Nb6IrAu [Pm-3] was studied in r2SCAN, where its magnetic moment per atom equals 0.00 μB per atom. thortveitite-type magnesium pyroarsenate was studied in r²SCAN+rVV10, where its magnetic moment per atom equals 0.00 μB per atom. the copper germanide CuGe₆₄ [R3̄m, no. 166] was studied in r2SCAN, where its magnetic moment per atom equals 0.00 μB per atom. Within r²SCAN+rVV10, Ca₃C₃Br₂ [Cmcm, no. 63] is found to have a magnetic moment per atom of 0.00 μB per atom. YWC2 [Pnma] was studied in r2SCAN, where its magnetic moment per atom equals 0.00 μB per atom. the Sm-Ru-Ga compound Sm₂Ru₅Ga₉ [I4/mmm, no. 139] was studied in r2SCAN (remark: 4f moments left out), where its magnetic moment per atom equals 0.00 μB per atom. the Sc-Pt compound Sc₃Pt₅ [Cmmm, no. 65] was studied in r2SCAN, where its magnetic moment per atom equals 0.00 μB per atom. stannite Cu₂HgSnSe₄ [I4̄2m, no. 121] was studied in HSE06, where its magnetic moment per atom equals 0.00 μB per atom. Zr₇Re(P₂O₇)₈ [P1̄, no. 2] was studied in PBE0 (remark: the magnetic order is undecided), where its magnetic moment per atom equals 0.04 μB per atom. Within r²SCAN+rVV10, CaFe2O4-type strontium yttrium oxide is found to have a magnetic moment per atom of 0.00 μB per atom. Within r2SCAN, the scandium indium sulfide ScInS₃ [Fddd, no. 70] is found to have a magnetic moment per atom of 0.00 μB per atom. Within r²SCAN+rVV10, Ba(C3H2O3N3)2·2H2O [P-1] is found to have a magnetic moment per atom of 0.00 μB per atom. Within r²SCAN+rVV10, the yttrium platinum germanide YPt₃Ge [P4mm, no. 99] is found to have a magnetic moment per atom of 0.00 μB per atom. Within HSE06, olivine-type Mg2SiS4 [Pnma] is found to have a magnetic moment per atom of 0.00 μB per atom. Within r2SCAN, ZrGe₂O₆ [P3̄1m, no. 162] is found to have a magnetic moment per atom of 0.00 μB per atom. Within r²SCAN+rVV10, CsSbTeO6 [Imma] is found to have a magnetic moment per atom of 0.00 μB per atom.